Computed values

With r²SCAN on HSE06 geometries, we obtain for the (Al$_\text{Zr}$ + Y$_\text{Zr}$) complex in monoclinic ZrO$_{2}$ (charge -1, spin 1/2, about C1 symmetry, nucleus: Y with 7 O at 2.16 to 2.57 Å, part of the defect, 2.57 Å from the atom with the most spin) (remark: this charge is never the stable one) a Voronoi spin population of the atom of 0.008 electrons.
With r²SCAN+rVV10, we obtain for the etch step (*N)2SiCl2 + HF(g) → (*N)SiCl2F + *NH (HF breaking the Si-N back bond; once the site has reacted with 1 HCl; the site also has a dative bond to *NH2) on (0001) surface of β-Si$_{3}$N$_{4}$ terminated by Cl (6.0 nm⁻²) and NH (6.0 nm⁻²) (1.50 nm² surface cell) a ZPE correction to the activation energy from the adsorbed state of -0.07 eV and a ZPE correction to the transition-state energy relative to the separated reactants of 0.01 eV.
Calculations on a surface W atom (bonded to H and 10 W, and to C of the adsorbate; level with the adsorbate-free surface's top heavy atom; one of 2 alike) beside the adsorbed product of the step AlMe2(OiPr) → AlMe(OiPr)* + Me* on bare W(110) slab (0.88 nm⁻² coverage) with r²SCAN+rVV10 (remark: the product may have lower forms) yield a W-H bond distance of 2.21 Å, a shortest W–W bond length of 2.68 Å, a longest W-W bond distance of 3.16 Å and a W–C bond length to the adsorbate of 2.42 Å.
With RPBE//rev-vdW-DF2, we obtain for the reaction CO* → C* + O* on Ru/Si-terminated CsCl-type RuSi(110) precovered with 14.4 Si per nm² (surface cell area 0.97 nm²) (remark: the surface itself rearranges) a reverse barrier referenced to the products adsorbed separately of 2.85 eV, a saddle-point energy with respect to the gaseous reactant of 1.08 eV and a ΔE$_{a}$,app (covered − clean), with gas-phase reference states of -0.85 eV.
Calculations on Ga on Si's site next to a vacancy of Ge in zinc-blende SiGe in F-43m (an ordered alloy, net spin 1 μB at charge 0 and 2 μB at charge -1) with HISS + one-dimensional multiphonon theory with HSE06 coupling (remark: the same atoms are lower as another defect; the spin is unsure; the carrier changes its orbital on the way; from an extrapolated curve; other routes probably dominate; such values missed their lab check badly, and real capture can be far faster) yield a σ$_{n}$ (direct multiphonon, 300 K, q = 0) of 1.9e-21 cm² and a σ$_{p}$ (direct multiphonon, 300 K, q = -1) of 3.9e-17 cm².
Calculations on the step along [3-31] on the (110) surface of WSi2 (C11b structure, unreconstructed, one layer high, from the vicinal (5 4 -3) surface with terraces 10.2 Å wide, mean over the Si atoms with 9 neighbours within 3.13 Å) with DFT (PBEsol) yield a displacement u$_{⊥}$ from the bulk lattice site (normal to the vicinal plane, positive outwards) of 0.15 Å and an average change from bulk in the lengths of bonds to neighboring atoms of 1.0 %.
With r²SCAN molecular dynamics, we obtain for the recoil ejection of Al(OH) from the surface of restructured form of amorphous Al$_{2}$O$_{3}$ with OH (Al(OH) given 17.14 eV along the outward surface normal as one unit, bound by 3 Al-O bonds, Al 1.63 Å beneath the top atom, 1.11 nm² cell, T = 0 K, one MD run, leaving fragment counted as the kicked atoms and any ligands that stayed on them, without those that detached) (remark: a learned potential made the glass) a Δz$_{frag}$ at t = 6.26 fs of 0.53 Å, a Δz$_{frag}$ at t = 12.77 fs of 1.04 Å, a Δz$_{frag}$ at t = 19.71 fs of 1.51 Å, a Δz$_{frag}$ at t = 28.73 fs of 2.02 Å, a Δz$_{frag}$ at t = 40.56 fs of 2.51 Å and a Δz$_{frag}$ at t = 58.51 fs of 3.00 Å.
Calculations on a Cl atom (bonded to Zr, and to 2 Hf of the surface) of intact adsorbed ZrCl4 on clean monoclinic HfO$_{2}$(001) surface (0.95 nm⁻² coverage) with HSE06 ΔSCF on r²SCAN+rVV10 geometries (remark: its lab check passed, but had no case like this; the surface is metastable, as it has a lower form; partly dissociated, with a bond stretched by over 18%; a bond of the surface opens) yield an E$_{B}$(Cl 2p3/2) (adsorbate-free surface E$_{vac}$ = 0, calibrated to one experimental line) of 205.06 eV.
With hybrid DFT (HSE06), we obtain for the (F$_\text{O}$ + V$_\text{Mg}$) complex in B1 MgO (charge +1, spin 1, about Cs symmetry, nucleus: Mg with 6 O at 2.00 to 2.24 Å, 4.8 Å from the atom with the most spin) (remark: HSE06, which gave the structure, may spread the hole too far; the isotropic part lacks core polarization) a smallest-magnitude principal value of the ²⁵Mg hyperfine tensor of 2.11 MHz, a ²⁵Mg principal hyperfine coupling constant of intermediate magnitude of 3.23 MHz and a principal value of A(²⁵Mg) with the greatest magnitude of 3.24 MHz.
With hybrid DFT (HSE06), we obtain for Ga on Si's site next to interstitial Ni in diamond cubic Si in Fd-3m (charge 0, spin 1/2, about Cs symmetry, nucleus: Si with 4 Si at 2.34 to 2.36 Å, 4.51 Å from the atom with the most spin, mean of 2 alike) (remark: the isotropic part lacks core polarization) a ²⁹Si A-tensor principal component of least magnitude of -12.7 MHz, a ²⁹Si A-tensor principal component of second-largest magnitude of -13.1 MHz and a ²⁹Si principal hyperfine coupling constant of largest magnitude of -22.2 MHz.
Calculations on cleavage through a sheet of Mg on Mo sites in the (100) plane of Mo in Im-3m (2.52 Mg per nm² or 1 per 4 primitive cells of the plane, neutral cell, cut between atomic planes 1.58 Å apart) with r²SCAN+rVV10 on r²SCAN geometries (remark: not checked against measurements; r2SCAN probably overstates the clean faces' magnetism) yield a change in rigid work of separation per Mg atom relative to the pure crystal of -2.52 eV, a rigid-block cohesive strength estimated at the separation of maximum traction in r2SCAN of 39.8 GPa and a peak traction change Δσ$_{max}$/σ$_{max}$,0 relative to the pure crystal (estimated at the r²SCAN peak opening) of -10.7 %.
Calculations on Sn$_\text{i}$ migration in rutile GeO$_{2}$ (path: the lowest for long-range travel along one line, charge +4) with DFT (PBEsol) (remark: not checked against measurements) yield a diffusion energy barrier of 2.14 eV, a migration volume (positive if pressure raises the barrier) of 0.4 Å^3, a rate of change of the diffusion barrier with equibiaxial tensile strain in the (001) plane of -93 meV/%, a lowest (signed) strain coefficient of the migration energy among orientations, under uniaxial tension along [100] of -147 meV/% and a (∂E$_{m}$/∂ε)_max over orientations, uniaxial stress along [100], tension positive of 101 meV/%.
Calculations on NbF$_{5}$ adsorbed on the CH$_{3}$-precovered Si-terminated NbSi$_{2}$(10$\bar{1}$2) surface (6.5 CH$_{3}$/nm²) (surface cell area 1.53 nm²) with RPBE//rev-vdW-DF2 (remark: the same calculation in rev-vdW-DF2 missed its lab check on clean surfaces; the surface itself rearranges; an adsorbed state may be short-lived; may include a further rebuilding of the surface) yield an energy of adsorption (negative = exothermic) of 0.12 eV.
With HSE06 on r²SCAN geometries, we obtain for a Zn atom (with a share of the trapped electrons; neighbours O at 1.96, 1.99 and 2.08 Å; nearest metal Zn at 2.48 Å; 1.87 Å from the defect) at an O vacancy (charge 0; the missing O was bonded to 4 Zn; nearest metals Zn at 1.5 Å, Zn at 1.5 Å, Zn at 1.9 Å, Zn at 2.4 Å and Zn at 3.4 Å) in amorphous gallium-zinc oxide (1:5 Ga:Zn) (remark: such values missed their lab check; a learned potential made the glass) a ⁶⁷Zn NMR quadrupolar coupling parameter C_Q of 18.6 MHz and an EFG tensor asymmetry of 0.35.
Calculations on a single Nb adatom on uncoated ZrN(100) with transition-state theory on RPBE with r²SCAN+rVV10's prefactor (remark: the same calculation in r2SCAN+rVV10 missed its lab check on barriers; the program warned about an electronic state) yield a single-path hopping rate in the most favourable direction at 25 °C of 2.1e-07 s⁻¹, a single-path hopping rate in the most favourable direction at 100 °C of 0.0015 s⁻¹, a single-path hopping rate in the most favourable direction at 250 °C of 40 s⁻¹ and a single-path hopping rate in the most favourable direction at 400 °C of 11000 s⁻¹.
With HSE06 on r²SCAN geometries, we obtain for an O atom (bonded to 2 In, 1 Ga and 1 Zn; 2.84 Å from the defect) at an O vacancy with one H 3.5 Å away (charge -1; as H on metal; the missing O was bonded to 2 In and 1 Zn; the metals nearest to the vacant site are In at 1.6 Å, Zn at 1.7 Å, Zn at 1.8 Å, In at 3.6 Å and Zn at 4.0 Å) in non-crystalline In–Ga–Zn oxide with [In]:[Ga]:[Zn] = 2:1:2 (remark: such values missed their lab check; a learned potential made the glass; metals trap two of the electrons, and in HSE06 such forms are almost never as stable as charge +1; the sign means little, as η is near 1) a ¹⁷O C_Q of -2.17 MHz.
With LC-ωPBE-D3(BJ)/SMD//B3LYP-D4, we obtain for the aqueous cleavage of the Si-P bond of SiH2(OH)-PH2 (a cluster model of phosphorus-doped silicon) by water (helped by H3PO4) (plus 3 explicit H2O, etchant conc. 1 M, proceeding associatively) (remark: this method missed its lab check) a Gibbs free energy barrier at 25 °C (largest rise from the reactants or any preceding minimum) of 65.6 kJ mol⁻¹ and a log10 of the per-bond transition state theory rate in s⁻¹ at 25 °C in 1 M etchant of 1.3.
Calculations on a Zn atom (bonded to 5 O; 3.87 Å from the defect) at an O vacancy holding one H (charge -1; as H on metal; the missing O was bonded to 1 In and 2 Ga; nearest metals In at 1.7 Å, Ga at 1.9 Å, Ga at 1.9 Å, Ga at 3.2 Å and Ga at 3.6 Å) in non-crystalline In–Ga–Zn oxide with [In]:[Ga]:[Zn] = 1:4:1 with DFT (r2SCAN) (remark: such values missed their lab check; a learned potential made the glass; metals trap two of the electrons, and in HSE06 such forms are almost never as stable as charge +1) yield a ⁶⁷Zn NMR quadrupolar coupling parameter C_Q of 18.3 MHz and an EFG tensor asymmetry of 0.48.
With DFT (r2SCAN), we obtain for an As dangling bond (backed by two Ga) near the interface of Al2O3 on As-terminated GaAs(001) (0.7 Å into the GaAs from interface 1, the upper As-terminated (001) face of GaAs against Al2O3, total charge 0, reaction: among the atoms of As• + NH3, a step that breaks As-As, Al-N and N-H and forms As-N, As-H and Al-N) (remark: one path at one site in one model; a more direct path may be much lower; not checked against measurements) an E$_{a}$,fwd of 2.59 eV and an E$_{a}$,rev of 1.84 eV.
With PBEsol on r²SCAN geometries, we obtain for Sb$_\text{Si}$ in orthorhombic TiSi in Pnma (remark: not checked against measurements) a Sb impurity formation energy, referenced to bulk Sb and bulk Si of 1.92 eV.
With DFT (r2SCAN), we obtain for Si on Ga's site next to interstitial N in wurtzite GaN in P63mc (charge +1, Cs symmetry) a N-N bond distance at the defect site of 1.353 Å, a length of the shortest Si–N bond at the defect center of 1.687 Å and a net spin magnetic moment of 1 μ_B.
Calculations on Al at the coincidence interface of Cu(111) with W(110) (one solute atom per 1.11 nm², matched at 10:8 surface cells, rotated by 5.3°, W strained by -0.3% and -2.3%) with RPBE (remark: not checked against measurements; an idealized interface, with no sites tried inside the W) yield a minimum segregation energy over all sites, relative to a substitutional site in bulk Cu (negative if bound) of -0.23 eV.
With DFT (PBEsol), we obtain for the band of the O-H stretch of hydrogen-bonded OH bonded to Si (one mode per cell) at the reacting site after the step O-SiMe3* + HfCl4 → O-HfCl3* + SiMe3Cl (earlier: SiMe3(NMe2) binds at O-H and loses NMe2 as HNMe2) on hydroxylated (101) face of α-cristobalite SiO$_{2}$ with 4.9 OH nm⁻² present as single silanols (cell area 1.6 nm²) (remark: the product may have lower forms) a mean bond distance of the stretching bonds of 0.985 Å.
With DFT (PBEsol), we obtain for the band of the antisymmetric C-H stretch of CH3 bonded to N (the highest in wavenumber of 3 such; 9 modes per cell) at the reacting site after the step Hf(NMe2)4 → Hf(NMe2)3* + NMe2* on ruthenium(0001) carrying a quarter monolayer of oxygen in hcp hollows, (2×2) (cell area 1.0 nm²) (remark: the product may have lower forms) a mean bond distance of the stretching bonds of 1.105 Å.